| formula | space group | system | theory | remark | magnetic moment [μB per atom] |
|---|---|---|---|---|---|
| CuMnAs | P4/nmm | (100) surface, 3.5 Å film | DFT-PBE | not the ground state | 1.1 |
| FePtNi2 | Pmmm | - | DFT (r2SCAN) | - | 1.2 |